- the gas-phase dissociative electron attachment e⁻ + SiF2(NEt2) → SiF2⁻ + NEt2: r²SCAN-D4//ωB97X-D3(BJ) (remark: not checked against measurements) thermochemical onset at 0 K 1.63 eV
- gas-phase ion-pair formation e⁻ + Ti(SiMe3)Cl3 → TiCl3⁻ + SiMe3⁺ + e⁻: B2GP-PLYP-D3(BJ)//ωB97X-D3(BJ) (remark: not checked against measurements) thermochemical onset at 0 K 6.25 eV